Relaxed structures from a DFT study of these cases:
- a Si vacancy with added 4 H near the interface of Si3N4 on Si(001)
- a Si vacancy near the interface of Si3N4 on Si(001)

They can include metastable forms and reference structures, such as a clean host or a free molecule. Learned potentials proposed many of the starting structures, and made any amorphous part.

A periodic cell (H22N72Si162), relaxed in r2SCAN:
256
Lattice="11.5491 0 0 0 11.5491 0 0.5542 0.4135 28.1478" pbc="T T T"
N 6.865 3.531 0.022
Si 6.567 8.953 0.039
N 11.404 5.03 0.089
N 6.564 10.641 0.12
H 0.111 5.993 0.272
N 4.042 3.933 0.461
N 4.163 0.228 0.57
Si 9.719 0.461 0.794
Si 9.925 4.559 0.974
Si 9.722 8.471 0.967
Si 2.484 3.46 1.14
Si 5.645 3.797 1.207
Si 2.555 11.521 1.232
Si 2.819 7.726 1.314
Si 5.651 11.416 1.409
Si 5.214 7.834 1.537
Si 9.971 2.371 2.213
Si 2.13 5.662 2.329
Si 9.772 6.392 2.368
Si 5.887 5.807 2.496
Si 9.634 10.209 2.477
Si 5.997 1.918 2.572
Si 2.169 9.637 2.564
Si 2.271 1.805 2.7
Si 5.719 9.677 2.922
Si 8.04 2.161 3.719
Si 0.191 6.052 3.683
Si 0.205 2.147 3.781
Si 7.874 6.046 3.756
Si 0.105 9.885 3.753
Si 3.969 5.768 3.874
Si 7.827 9.847 3.944
Si 4.15 1.928 4.049
Si 3.842 9.732 4.212
Si 0.189 4.109 5.098
Si 7.932 4.079 5.106
Si 0.178 7.922 5.116
Si 0.17 0.222 5.184
Si 7.897 0.268 5.218
Si 7.852 7.879 5.223
Si 4.05 3.926 5.292
Si 3.951 7.695 5.303
Si 4.008 0.119 5.486
Si 9.834 4.06 6.502
Si 9.819 7.846 6.513
Si 9.814 0.175 6.589
Si 2.066 4.03 6.554
Si 6.023 4.031 6.551
Si 2.023 7.84 6.596
Si 5.932 7.831 6.582
Si 2.015 0.198 6.68
Si 6.016 0.181 6.676
Si 9.819 2.153 7.899
Si 2.057 5.931 7.95
Si 5.97 5.931 7.949
Si 9.826 5.954 7.914
Si 9.811 9.742 7.908
Si 5.982 2.145 7.968
Si 2.041 2.151 7.975
Si 5.973 9.745 7.956
Si 2.067 9.757 7.958
Si 4.012 2.152 9.28
Si 7.918 2.152 9.298
Si 11.689 2.15 9.338
Si 11.715 5.93 9.329
Si 4.01 5.956 9.277
Si 7.902 5.961 9.283
Si 7.902 9.711 9.297
Si 11.704 9.718 9.318
Si 4.019 9.761 9.287
Si 7.924 11.702 10.537
Si 4.016 0.174 10.566
Si 11.691 11.696 10.574
Si 4.006 4.067 10.668
Si 7.904 4.088 10.679
Si 11.726 4.063 10.738
Si 4.017 7.842 10.696
Si 7.876 7.816 10.732
Si 11.732 7.812 10.745
Si 5.991 0.173 11.832
Si 2.069 11.706 11.886
Si 9.796 11.662 11.949
Si 5.943 4.123 11.997
Si 2.125 4.09 12.097
Si 9.801 4.07 12.083
Si 2.127 7.827 12.128
Si 5.92 7.826 12.1
Si 9.8 7.78 12.103
Si 6.018 2.104 13.13
Si 1.985 2.054 13.232
Si 9.771 2.052 13.255
Si 9.8 9.756 13.349
Si 2.077 9.861 13.328
Si 5.99 9.877 13.265
Si 2.156 5.935 13.625
Si 5.876 5.915 13.574
Si 9.805 5.913 13.589
H 4.823 2.092 13.989
H 3.076 1.942 14.216
Si 7.844 2.005 14.527
Si 11.664 2.02 14.581
Si 4.06 10.084 14.559
Si 7.868 9.734 14.676
Si 11.711 9.784 14.713
Si 7.814 5.839 14.917
Si 11.762 5.926 14.987
Si 4.033 6.011 15.169
H 3.907 3.224 15.449
H 4.314 1.49 15.579
Si 7.845 11.71 15.931
Si 4.143 8.299 15.985
Si 11.644 11.732 16.02
Si 7.853 3.733 16.071
Si 11.716 3.789 16.09
Si 7.781 7.858 16.144
Si 11.846 7.982 16.244
Si 4.062 11.757 16.249
Si 3.978 3.978 16.73
H 9.613 9.79 17.132
Si 9.684 0.68 17.285
Si 9.792 3.155 17.28
Si 9.747 8.303 17.309
Si 1.99 0.259 17.415
Si 2.36 8.697 17.403
Si 5.942 8.527 17.491
Si 6.07 11.653 17.459
Si 6.165 3.222 17.656
Si 1.803 3.34 17.747
N 6.169 10.097 18.256
N 2.095 10.259 18.268
N 6.299 1.548 18.472
N 1.624 1.661 18.492
N 2.773 7.447 18.553
H 6.353 6.592 18.747
N 5.664 7.341 18.73
N 9.804 4.002 18.872
H 11.586 7.198 18.91
H 6.935 10.042 18.94
N 6.657 4.34 18.953
N 1.322 4.552 18.95
N 4.016 5.104 19.443
Si 4.181 6.839 19.41
Si 9.925 11.162 19.407
Si 1.358 7.346 19.549
N 11.127 9.896 19.453
Si 9.822 8.717 19.619
Si 8.231 4.073 19.678
Si 11.325 4.259 19.764
Si 1.239 10.16 19.801
Si 0.782 1.379 20.056
N 8.746 10.081 20.128
N 10.668 0.879 20.23
Si 6.428 1.691 20.227
Si 5.375 4.307 20.195
Si 2.465 4.905 20.273
H 10.046 1.662 20.404
N 7.835 2.625 20.623
N 1.638 8.746 20.558
N 5.114 2.71 20.704
N 0.507 2.937 20.66
N 1.75 6.348 20.828
N 1.589 11.546 20.816
H 4.011 10.264 20.869
N 9.299 7.765 20.99
H 6.133 8.667 21.043
N 8.398 5.054 21.092
N 4.164 7.184 21.185
N 10.956 5.077 21.274
N 6.001 0.566 21.51
Si 2.588 7.74 21.535
H 6.522 5.803 21.603
Si 8.353 9.219 21.606
N 5.786 5.111 21.669
Si 9.6 6.157 21.687
N 6.627 9.219 21.743
N 3.094 4.383 21.817
N 3.994 10.402 21.882
Si 11.255 3.496 22.049
Si 8.308 3.595 22
Si 4.893 1.799 22.159
Si 4.29 5.714 22.215
Si 2.659 11.479 22.232
Si 5.707 10.575 22.293
N 3.178 1.581 22.365
N 9.793 2.783 22.386
H 11.602 8.772 22.49
Si 2.512 3.113 22.838
H 11.033 11.574 22.799
N 11.316 7.977 23.051
N 2.422 8.084 23.122
N 0.828 3.045 23.218
N 8.973 9.542 23.234
N 9.297 6.421 23.421
N 7.997 3.811 23.711
N 5.449 2.038 23.816
Si 9.826 8.087 23.832
N 2.107 10.842 23.809
N 10.9 11.526 23.809
N 8.23 0.946 23.855
Si 9.112 2.416 23.906
N 4.224 5.953 23.919
Si 1.113 7.435 23.935
N 6.059 10.826 24.003
N 1.363 5.792 24.091
H 4.444 7.925 24.243
Si 9.237 11.084 24.177
Si 2.678 9.252 24.323
Si 6.596 0.885 24.442
N 3.09 3.533 24.376
H 0.601 5.278 24.522
Si 8.397 5.329 24.48
Si 2.831 5.207 24.747
N 4.312 8.825 24.695
Si 11.99 2.745 24.84
Si 0.807 11.542 24.773
N 7.049 6.304 24.886
Si 5.501 5.643 25.019
N 10.284 2.511 25.075
Si 4.474 2.799 25.068
N 1.415 8.435 25.331
Si 5.568 9.772 25.287
N 1.301 1.488 25.53
N 10.106 8.398 25.556
N 5.246 4.142 25.791
N 11.953 4.087 25.9
N 8.818 10.839 25.854
N 9.122 4.888 26.011
N 11.894 10.716 26.145
N 6.585 1.012 26.186
N 3.933 1.733 26.311
Si 10.313 3.726 26.25
N 6.991 8.842 26.28
Si 11.672 9.038 26.264
Si 6.775 7.078 26.444
Si 8.828 9.227 26.353
N 2.819 5.342 26.487
N 4.758 10.581 26.521
N 5.199 6.522 26.571
Si 2.314 1.718 26.936
Si 5.045 0.637 26.997
H 4.047 10.04 26.995
Si 8.01 11.941 27.028
Si 4.447 5.065 27.07
Si 1.422 4.577 27.158
H 10.27 3.26 27.634
Si 8.589 5.085 27.679
N 7.797 6.585 27.689
Si 12.005 11.079 27.823
N 9.042 1.333 27.896
N 2.062 3.182 27.934
H 2.994 8.325 28.031
N 11.611 9.25 28.029
N 2.045 11.884 27.99
H 7.761 2.977 28.115
H 8.392 7.314 28.074
N 8.849 9.003 28.062

A periodic cell (H22N72Si162, charge +1, net moment 1 μB), relaxed in r2SCAN:
256
Lattice="11.5491 0 0 0 11.5491 0 0.5542 0.4135 28.1478" pbc="T T T"
N 6.863 3.529 0.023
N 11.404 5.032 0.091
Si 6.572 8.954 0.055
N 6.564 10.641 0.124
H 0.108 5.996 0.276
N 4.043 3.932 0.459
N 4.162 0.224 0.57
Si 9.72 0.46 0.796
Si 9.931 4.556 0.987
Si 9.73 8.466 0.974
Si 2.486 3.46 1.145
Si 5.644 3.793 1.21
Si 2.556 11.517 1.236
Si 2.818 7.72 1.312
Si 5.649 11.414 1.413
Si 5.212 7.829 1.54
Si 9.974 2.364 2.217
Si 2.13 5.658 2.329
Si 9.775 6.389 2.374
Si 5.886 5.802 2.498
Si 9.635 10.205 2.479
Si 5.996 1.912 2.572
Si 2.167 9.63 2.564
Si 2.274 1.799 2.699
Si 5.716 9.673 2.924
Si 8.039 2.149 3.713
Si 0.193 6.043 3.685
Si 0.209 2.133 3.778
Si 7.873 6.038 3.756
Si 0.104 9.874 3.756
Si 3.968 5.758 3.874
Si 7.826 9.838 3.942
Si 4.15 1.916 4.049
Si 3.839 9.721 4.212
Si 0.191 4.094 5.088
Si 7.927 4.065 5.096
Si 0.176 7.91 5.118
Si 0.17 0.21 5.183
Si 7.893 0.258 5.215
Si 7.85 7.87 5.221
Si 4.048 3.913 5.287
Si 3.948 7.683 5.303
Si 4.005 0.107 5.485
Si 2.064 4.013 6.546
Si 6.021 4.014 6.542
Si 9.832 4.033 6.478
Si 9.814 7.829 6.513
Si 9.811 0.162 6.583
Si 2.021 7.825 6.596
Si 5.929 7.817 6.579
Si 2.013 0.184 6.68
Si 6.013 0.167 6.674
Si 9.814 2.14 7.891
Si 2.053 5.91 7.941
Si 5.966 5.91 7.939
Si 9.817 5.915 7.887
Si 9.811 9.731 7.903
Si 2.037 2.138 7.971
Si 5.977 2.132 7.963
Si 2.064 9.742 7.956
Si 5.972 9.73 7.953
Si 4.007 2.138 9.277
Si 7.914 2.137 9.291
Si 11.683 2.139 9.33
Si 4.006 5.929 9.266
Si 7.903 5.912 9.262
Si 11.697 5.898 9.299
Si 4.017 9.741 9.282
Si 7.902 9.691 9.29
Si 11.702 9.707 9.316
Si 7.927 11.688 10.525
Si 4.016 0.157 10.557
Si 11.692 11.692 10.571
Si 3.994 4.049 10.671
Si 7.879 4.058 10.693
Si 11.711 4.051 10.729
Si 4.013 7.814 10.681
Si 7.895 7.767 10.688
Si 11.706 7.773 10.704
Si 5.992 11.708 11.816
Si 2.075 11.711 11.883
Si 9.795 11.656 11.942
Si 5.912 4.08 12.028
Si 5.945 7.753 12.043
Si 2.107 4.079 12.091
Si 9.789 4.061 12.077
Si 2.094 7.771 12.076
Si 9.794 7.757 12.092
Si 9.78 2.047 13.248
Si 6.007 2.054 13.17
Si 2.009 9.806 13.239
Si 6.063 9.804 13.163
Si 2 2.055 13.251
Si 9.797 9.744 13.329
Si 2.141 5.922 13.628
Si 5.864 5.895 13.584
Si 9.794 5.897 13.592
H 4.873 1.978 14.113
H 3.092 2.018 14.248
Si 4.065 9.801 14.271
Si 7.863 2.005 14.525
Si 11.665 2.015 14.581
Si 7.871 9.725 14.665
Si 11.701 9.77 14.701
Si 7.802 5.834 14.923
Si 11.752 5.914 14.993
Si 4.014 6.016 15.188
H 3.987 11.414 15.159
Si 7.845 11.708 15.918
Si 4.114 8.319 15.969
Si 11.625 11.722 16.006
H 4.147 2.143 16.079
Si 7.829 3.73 16.078
Si 11.715 3.776 16.1
Si 7.775 7.861 16.138
Si 11.819 7.979 16.238
Si 4.012 0.712 16.489
H 9.599 9.8 17.144
Si 9.675 0.673 17.304
Si 9.777 3.149 17.302
Si 9.73 8.312 17.317
Si 5.925 8.563 17.446
Si 2.32 8.725 17.376
Si 1.915 0.292 17.462
Si 3.975 4.217 17.48
Si 6.088 11.723 17.465
Si 6.205 3.209 17.736
Si 1.732 3.289 17.818
N 6.105 10.138 18.213
N 2.075 10.277 18.265
N 6.416 1.55 18.525
N 2.756 7.449 18.514
N 1.485 1.642 18.55
N 5.635 7.376 18.692
H 6.394 6.715 18.832
N 9.79 4.001 18.898
H 11.57 7.202 18.887
H 6.844 10.082 18.929
N 6.7 4.359 18.994
N 1.263 4.551 18.97
N 4.003 5.053 19.273
Si 4.163 6.872 19.366
Si 9.894 11.168 19.442
Si 1.34 7.355 19.52
N 11.107 9.908 19.471
Si 9.802 8.722 19.627
Si 8.249 4.082 19.735
Si 11.285 4.257 19.802
Si 1.22 10.169 19.807
Si 0.704 1.365 20.127
N 8.713 10.074 20.129
Si 5.403 4.274 20.193
N 10.601 0.861 20.33
Si 6.471 1.679 20.273
Si 2.4 4.899 20.271
N 1.639 8.745 20.53
H 9.976 1.631 20.553
N 7.841 2.644 20.686
N 5.121 2.69 20.699
N 0.477 2.941 20.697
N 1.732 6.354 20.802
N 1.559 11.54 20.843
H 4.029 10.314 20.855
N 9.29 7.769 21.002
H 6.139 8.69 21.024
N 8.397 5.071 21.142
N 4.134 7.135 21.129
N 10.95 5.092 21.303
N 6.009 0.554 21.528
Si 2.572 7.743 21.518
N 5.76 5.13 21.623
H 6.516 5.802 21.561
Si 8.347 9.218 21.624
Si 9.603 6.176 21.722
N 3.105 4.381 21.767
N 6.619 9.206 21.759
N 3.993 10.404 21.872
Si 11.25 3.519 22.091
Si 8.31 3.615 22.056
Si 4.893 1.784 22.168
Si 4.279 5.712 22.21
Si 2.654 11.473 22.241
Si 5.705 10.565 22.314
N 3.177 1.579 22.353
N 9.794 2.808 22.432
H 11.599 8.798 22.518
Si 2.516 3.109 22.828
H 11.032 11.577 22.806
N 11.318 7.98 23.047
N 2.431 8.083 23.106
N 0.839 3.056 23.233
N 8.976 9.546 23.243
N 9.309 6.429 23.45
N 5.452 2.031 23.816
N 7.988 3.817 23.756
N 2.114 10.838 23.812
N 10.906 11.528 23.817
N 8.233 0.949 23.866
Si 9.109 2.42 23.946
N 4.234 5.954 23.905
Si 1.119 7.434 23.929
Si 9.835 8.095 23.851
N 6.063 10.82 24.013
N 1.376 5.789 24.073
H 4.457 7.922 24.239
Si 9.243 11.087 24.19
N 3.114 3.542 24.349
Si 2.687 9.248 24.324
Si 6.599 0.879 24.452
H 0.618 5.279 24.52
Si 8.406 5.339 24.514
Si 2.839 5.207 24.746
N 4.321 8.823 24.685
Si 0.814 11.542 24.78
Si 11.994 2.745 24.855
N 7.054 6.313 24.896
Si 5.508 5.65 25.022
N 10.29 2.509 25.103
Si 4.482 2.8 25.069
N 1.421 8.432 25.323
Si 5.573 9.766 25.301
N 1.314 1.489 25.53
N 10.115 8.405 25.565
N 5.248 4.147 25.786
N 11.962 4.097 25.898
N 8.822 10.841 25.862
N 9.135 4.896 26.034
N 11.908 10.713 26.149
N 6.585 1.011 26.191
N 3.936 1.738 26.311
Si 10.326 3.734 26.272
N 6.993 8.845 26.287
Si 11.683 9.037 26.27
Si 8.832 9.23 26.365
N 2.824 5.34 26.481
Si 6.775 7.084 26.457
N 4.748 10.582 26.519
N 5.196 6.527 26.568
Si 2.319 1.72 26.944
Si 5.043 0.636 27.001
H 4.051 10.038 27.01
Si 8.011 11.943 27.038
Si 4.451 5.066 27.072
Si 1.426 4.582 27.163
H 10.301 3.265 27.654
Si 8.589 5.087 27.7
N 7.795 6.586 27.7
Si 12.009 11.079 27.829
N 9.044 1.339 27.898
N 2.064 3.185 27.934
H 2.995 8.319 28.028
N 11.619 9.247 28.033
N 2.048 11.886 27.992
H 7.763 2.977 28.117
H 8.387 7.315 28.088
N 8.853 9.002 28.07

A periodic cell (H22N72Si162, charge +1, net moment 1 μB), relaxed in r2SCAN:
256
Lattice="11.5491 0 0 0 11.5491 0 0.5542 0.4135 28.1478" pbc="T T T"
N 6.87 3.533 0.025
Si 6.567 8.955 0.032
N 11.414 5.022 0.102
N 6.572 10.644 0.127
H 0.099 5.997 0.254
N 4.044 3.927 0.462
N 4.165 0.226 0.574
Si 9.726 0.452 0.793
Si 9.928 4.554 0.97
Si 9.723 8.469 0.957
Si 2.487 3.452 1.136
Si 5.647 3.796 1.206
Si 2.557 11.522 1.231
Si 2.818 7.726 1.315
Si 5.654 11.416 1.408
Si 5.215 7.836 1.533
Si 9.97 2.366 2.223
Si 2.131 5.662 2.332
Si 9.771 6.391 2.373
Si 5.886 5.808 2.495
Si 9.635 10.196 2.486
Si 6 1.918 2.576
Si 2.167 9.634 2.57
Si 2.273 1.806 2.707
Si 5.718 9.673 2.926
Si 8.04 2.16 3.724
Si 0.192 6.047 3.682
Si 0.209 2.146 3.784
Si 7.873 6.046 3.756
Si 0.103 9.885 3.756
Si 3.97 5.767 3.876
Si 7.823 9.851 3.948
Si 4.153 1.929 4.051
Si 3.839 9.738 4.213
Si 0.187 4.111 5.105
Si 7.932 4.081 5.111
Si 0.176 7.921 5.121
Si 0.169 0.222 5.19
Si 7.898 0.271 5.224
Si 7.853 7.88 5.226
Si 4.05 3.927 5.298
Si 3.957 7.692 5.306
Si 4.008 0.119 5.492
Si 9.834 4.06 6.505
Si 9.816 7.848 6.515
Si 9.814 0.177 6.593
Si 2.067 4.031 6.558
Si 6.025 4.032 6.554
Si 2.023 7.846 6.595
Si 5.933 7.835 6.585
Si 2.015 0.201 6.683
Si 6.016 0.183 6.679
Si 9.818 2.154 7.904
Si 9.825 5.956 7.916
Si 9.812 9.746 7.911
Si 5.981 2.145 7.971
Si 2.041 2.152 7.979
Si 2.06 5.934 7.95
Si 5.969 5.931 7.952
Si 5.975 9.748 7.96
Si 2.07 9.762 7.96
Si 4.012 2.154 9.282
Si 7.917 2.154 9.3
Si 11.688 2.152 9.34
Si 11.714 5.935 9.328
Si 4.011 5.96 9.278
Si 7.904 5.965 9.284
Si 7.903 9.713 9.3
Si 11.704 9.719 9.318
Si 4.02 9.762 9.288
Si 7.923 0.155 10.539
Si 4.016 0.176 10.565
Si 11.692 11.698 10.572
Si 4.005 4.069 10.667
Si 7.902 4.089 10.679
Si 11.727 4.066 10.736
Si 4.018 7.845 10.696
Si 7.877 7.819 10.732
Si 11.735 7.817 10.744
Si 5.989 0.176 11.833
Si 2.068 11.706 11.884
Si 9.796 11.664 11.948
Si 5.943 4.127 11.996
Si 2.125 4.092 12.095
Si 9.801 4.073 12.081
Si 2.128 7.827 12.128
Si 5.919 7.827 12.1
Si 9.801 7.782 12.103
Si 6.015 2.108 13.128
Si 1.985 2.056 13.227
Si 9.769 2.054 13.253
Si 9.801 9.759 13.346
Si 2.077 9.862 13.325
Si 5.99 9.877 13.262
Si 2.157 5.936 13.623
Si 5.876 5.917 13.572
Si 9.806 5.916 13.586
H 4.817 2.099 13.982
H 3.078 1.94 14.209
Si 7.841 2.008 14.526
Si 11.665 2.021 14.579
Si 4.06 10.085 14.56
Si 7.867 9.735 14.674
Si 11.713 9.783 14.713
Si 7.814 5.84 14.915
Si 11.764 5.925 14.986
Si 4.032 6.009 15.169
H 3.905 3.227 15.444
H 4.31 1.493 15.57
Si 7.846 11.71 15.926
Si 4.144 8.297 15.981
Si 11.641 11.733 16.016
Si 7.854 3.735 16.07
Si 11.717 3.79 16.088
Si 7.785 7.859 16.14
Si 11.847 7.982 16.241
Si 4.061 11.761 16.244
Si 3.978 3.977 16.729
H 9.611 9.791 17.126
Si 9.683 0.681 17.286
Si 9.793 3.157 17.28
Si 9.749 8.304 17.309
Si 1.99 0.259 17.416
Si 2.363 8.697 17.403
Si 5.942 8.527 17.49
Si 6.068 11.655 17.46
Si 6.165 3.222 17.657
Si 1.804 3.34 17.748
N 6.169 10.097 18.25
N 2.092 10.259 18.263
N 6.301 1.547 18.47
N 1.622 1.66 18.488
N 2.774 7.447 18.55
H 6.354 6.591 18.744
N 5.664 7.34 18.725
N 9.804 4.002 18.87
N 1.322 4.551 18.948
H 11.587 7.198 18.907
H 6.921 10.043 18.95
N 6.656 4.34 18.951
N 4.016 5.103 19.441
Si 4.182 6.837 19.409
Si 9.924 11.162 19.409
Si 1.358 7.344 19.547
N 11.127 9.897 19.45
Si 9.821 8.719 19.619
Si 8.231 4.073 19.677
Si 11.326 4.258 19.764
Si 1.238 10.159 19.801
Si 0.781 1.379 20.057
N 8.745 10.082 20.127
N 10.667 0.882 20.226
Si 6.43 1.69 20.228
Si 5.374 4.306 20.195
Si 2.465 4.903 20.273
H 10.045 1.663 20.403
N 7.835 2.625 20.622
N 1.639 8.745 20.555
N 5.113 2.708 20.702
N 0.509 2.937 20.661
N 1.751 6.347 20.826
N 1.59 11.546 20.814
H 4.01 10.26 20.872
N 9.299 7.766 20.989
N 8.398 5.055 21.09
H 6.126 8.653 21.059
N 4.166 7.183 21.183
N 10.956 5.077 21.274
N 6.001 0.565 21.511
Si 2.59 7.739 21.533
H 6.523 5.802 21.602
Si 8.351 9.218 21.605
N 5.786 5.11 21.669
Si 9.6 6.157 21.684
N 6.626 9.218 21.745
N 3.095 4.383 21.817
N 3.994 10.4 21.884
Si 11.255 3.497 22.05
Si 8.307 3.596 21.999
Si 4.892 1.798 22.158
Si 4.291 5.714 22.215
Si 2.659 11.479 22.231
Si 5.707 10.575 22.293
N 3.178 1.58 22.365
N 9.792 2.784 22.386
H 11.603 8.768 22.484
Si 2.511 3.112 22.838
H 11.035 11.574 22.799
N 11.317 7.977 23.049
N 2.423 8.082 23.12
N 0.827 3.046 23.221
N 8.972 9.543 23.234
N 9.295 6.422 23.419
N 7.997 3.812 23.711
N 5.449 2.037 23.816
Si 9.827 8.087 23.828
N 2.107 10.841 23.809
N 10.901 11.528 23.809
N 8.23 0.946 23.856
Si 9.111 2.417 23.905
N 4.224 5.952 23.92
Si 1.113 7.432 23.932
N 6.059 10.826 24.004
N 1.363 5.79 24.092
H 4.444 7.925 24.246
Si 9.237 11.084 24.174
Si 2.678 9.25 24.32
Si 6.596 0.885 24.44
N 3.089 3.531 24.378
H 0.597 5.276 24.518
Si 8.396 5.332 24.476
Si 2.83 5.205 24.746
N 4.31 8.825 24.699
Si 11.988 2.743 24.841
Si 0.807 11.54 24.771
N 7.048 6.306 24.888
Si 5.501 5.643 25.019
N 10.28 2.51 25.078
Si 4.475 2.799 25.066
N 1.415 8.432 25.329
Si 5.566 9.773 25.286
N 1.299 1.485 25.533
N 10.107 8.396 25.555
N 5.248 4.14 25.792
N 11.95 4.083 25.907
N 8.822 10.84 25.855
N 9.121 4.894 26.01
N 11.896 10.713 26.146
N 6.589 1.011 26.188
Si 10.309 3.728 26.248
N 3.935 1.731 26.313
N 6.993 8.843 26.284
Si 11.672 9.034 26.258
Si 8.83 9.227 26.349
Si 6.774 7.078 26.445
N 2.82 5.338 26.489
N 4.766 10.578 26.531
N 5.199 6.52 26.576
Si 2.315 1.716 26.933
Si 5.048 0.636 26.996
H 4.041 10.042 26.989
Si 8.014 11.94 27.024
Si 4.449 5.062 27.068
Si 1.424 4.573 27.158
H 10.247 3.269 27.637
Si 8.588 5.09 27.675
N 7.794 6.587 27.695
Si 12.011 11.07 27.821
N 9.047 1.327 27.904
N 2.063 3.177 27.937
H 2.988 8.321 28.033
N 11.616 9.243 28.028
N 2.046 11.883 27.994
H 7.758 2.977 28.107
H 8.393 7.316 28.073
N 8.851 9.005 28.061
